Computed values

tetragonal Al2 Ba1 Te4 (space group No. 125)
functional: r2SCAN with spin-orbit coupling
Rashba character of the spin texture around the conduction band minimum in r²SCAN: 0.00 %
valley splitting Δv of the valence band edge at the r²SCAN level: 0.000 meV